PET-OMat-S (machine-learned potential) run on orthorhombic NdLaAl2Si2 (Imm2) finished: bulk modulus K = 80 GPa